tetragonal La2CdO2S2 (P42/nmc, no. 137) / r2SCAN shifted to the HSE06 gap / RI at 589 nm (polarization ⊥ c): 2.40 / refractive index n in the crystallographic c direction at λ = 589 nm: 2.36